DFT results

Ge(100)-(2×1) surface with one OH and one H per dimer (all OH on the same side of the dimer row), etch step (*Ge)2(*GeH)Ge(OH) + HCl(g) → (*Ge)(*GeH)GeCl(OH) + *GeH (HCl breaking the Ge-Ge back bond), the Ge whose 2.45 Å bond is severed, initially bonded to O (1.80 Å) and Ge (2.44, 2.45, 2.52 Å), simulation cell of 1.28 nm² by r2SCAN+rVV10 (remark: this method missed its lab check on barriers; a higher saddle may lie on the way; a lower path may exist; the saddle covers only a later part of the step; the saddle covers only part of the step) → reverse barrier 1.60 eV